Computed values

1. single Ta adatom on a free monolayer of MoS2, with one top S in 16 missing, unreacted with the surface: HSE06+D3(BJ)//r2SCAN+rVV10 (remark: the same calculation in r2SCAN+rVV10 missed its lab check) binding energy against the free atom (positive if bound) 6.64 eV
2. single Cu adatom on 4H-SiC(0001), with one H on each top Si atom, unreacted with the surface: r2SCAN+rVV10 (remark: this method missed its lab check) binding energy against the free atom (positive if bound) 0.74 eV
3. a single Au adatom on α-cristobalite SiO2(101) with 4.9 F per nm², unreacted with the surface: r2SCAN+rVV10 (remark: this method missed its lab check) binding energy against the free atom (positive if bound) 0.35 eV
4. a single W adatom on Si(100)-(2×1), with one H on each dimer atom, including any reaction with the surface: r2SCAN+rVV10 (remark: this method missed its lab check; an atom lies within the surface; it reacts with the surface, and a lower structure may well be missing) binding energy against the free atom (positive if bound) 3.97 eV
5. Au adatom on bare AlN(10-10), unreacted with the surface: HSE06+D3(BJ)//r2SCAN+rVV10 (remark: the same calculation in r2SCAN+rVV10 missed its lab check) binding energy against the free atom (positive if bound) 2.19 eV
6. a single Au adatom on TiN(111), with a full layer of NH in the places of the next N, unreacted with the surface: r2SCAN+rVV10 (remark: this method missed its lab check; an idealized termination) binding energy against the free atom (positive if bound) 1.71 eV
7. individual Ti atom on the (0001) surface of Ru, unreacted with the surface: RPBE (remark: the same calculation in r2SCAN+rVV10 missed its lab check) binding energy against the free atom (positive if bound) 5.61 eV
8. Pt adatom on bare ZrN(100), unreacted with the surface: DFT-PBEsol (remark: the same calculation in r2SCAN+rVV10 missed its lab check; the program warned about an electronic state) binding energy against the free atom (positive if bound) 5.20 eV
9. Ag adatom on bare GaAs(110), unreacted with the surface: r2SCAN+rVV10 (remark: this method missed its lab check) binding energy against the free atom (positive if bound) 1.87 eV
10. individual Ag atom on the (111) surface of Ir, unreacted with the surface: DFT-PBEsol (remark: the same calculation in r2SCAN+rVV10 missed its lab check) binding energy against the free atom (positive if bound) 2.86 eV
11. single Ir adatom on clean α-Al2O3(0001), unreacted with the surface: rev-vdW-DF2 (remark: the same calculation in r2SCAN+rVV10 missed its lab check) binding energy against the free atom (positive if bound) 2.34 eV
12. single Mn adatom on monolayer WSe2, unreacted with the surface: rev-vdW-DF2 (remark: the same calculation in r2SCAN+rVV10 missed its lab check) binding energy against the free atom (positive if bound) 0.45 eV
13. individual Sn atom on the (0001) surface of Ti, unreacted with the surface: RPBE (remark: the same calculation in r2SCAN+rVV10 missed its lab check; the slab's magnetism may be an artefact) binding energy against the free atom (positive if bound) 3.78 eV
14. single Sb atom adsorbed on clean orthorhombic NiSi(010) (Pnma axes, b shortest), including any reaction with the surface: RPBE (remark: the same calculation in r2SCAN+rVV10 missed its lab check; may include a change of the surface itself; it reacts with the surface, and a lower structure may well be missing; the thin slab distorts; the surface is metastable, as it has a lower form) binding energy against the free atom (positive if bound) 3.14 eV
15. a single Cu adatom on β-Si3N4(10-10) with 4.5 NH2 and 4.5 NH per nm², unreacted with the surface: HSE06+D3(BJ)//r2SCAN+rVV10 (remark: the same calculation in r2SCAN+rVV10 missed its lab check; may include a change of the surface itself) binding energy against the free atom (positive if bound) 0.99 eV
16. lone Au adatom on the bare (001) facet of tetragonal W2N (isotypic with β-Mo2N), unreacted with the surface: DFT-PBEsol (remark: the same calculation in r2SCAN+rVV10 missed its lab check; the surface is metastable, as it has a lower form) binding energy against the free atom (positive if bound) 4.20 eV